DFT results

crystal  symmetry  case  functional  remark  principal ¹⁷O hyperfine value (smallest in size) [MHz]  principal ¹⁷O hyperfine value (middle in size) [MHz]  principal ¹⁷O hyperfine value (largest in size) [MHz]  core-polarization part of the isotropic ¹⁷O hyperfine coupling [MHz]
orthorhombic HfO2  Pca2_1  complex of a Ta atom occupying a Hf lattice site and a C atom occupying an O lattice site (Ta_Hf–C_O), charge 0, spin 1/2, on the O site with 3 Hf at a mean 2.10 Å, about C1 symmetry, nucleus: O with 3 Hf at 2.03 to 2.13 Å, 2.91 Å from the atom with the most spin  HSE06 hybrid DFT  this charge is never the stable one; the electron may be partly the host's own  -6.03  -6.04  -14.3  2.03